Computed values

With revPBE, we obtain for Sn₂GeSi₂₁ (Cm) (remark: doubtful: it includes the strain energy of another functional's geometry) a ΔEf of 0.1 eV/atom.
With PBE+D3, we obtain for an atomically thin sheet of BiSbSeTe₂ (P2₁/m) (1 ML) (remark: doubtful: it includes the strain energy of another functional's geometry) a ΔEf of -0.2 eV/atom.
Calculations on the (110) surface of TiWSi4 (F222) (8.2 Å film) with DFT (PBE) yield an average DOS within approximately ±0.2 eV of the Fermi level of 0.523 states/eV per atom.
Calculations on SnZrS₄ (P2/m) with HSE06 hybrid DFT yield a calculated Eg of 0.8 eV.
Calculations on NbTaAsP (Imm2) with PET-OMat-S (machine-learned potential) yield a ΔEf of -0.8 eV/atom.
With PBE+D3(BJ), we obtain for a neutral molybdenum vacancy (site 2 of 3) in Mo₃WS₈ (Pmm2) (calculated in a cell of 24 atoms) (remark: doubtful: the moment doesn't fit the electron count, so bands are partly filled on this k-mesh) a total spin moment per cell of 1.813 μB and a largest atomic spin magnetic moment of 0.237 μB.
Calculations on the (1 1 0) surface of InCuBaH₆ (F4̄3m) (d_slab = 10.8 Å) with PBE+D4 yield a calculated Eg of 0.0 eV.
With WC, we obtain for the (0 0 1) surface of Li₄PH (I4₁/a) (d_slab = 15.1 Å) a conduction band minimum below the vacuum level of 2.1 eV.